According to r2SCAN+rVV10, cubic CrSbTe (P2₁3) has a calculated density of 6.85 g/cm³, an energy relative to competing phases of 30 meV/atom and an atomization energy per atom of 3.28 eV atom⁻¹.
At the r²SCAN level, hexagonal CdBa₅Ge₃ (P6₃/mcm) shows a net magnetic moment μ of 0.10 Bohr magnetons per atom.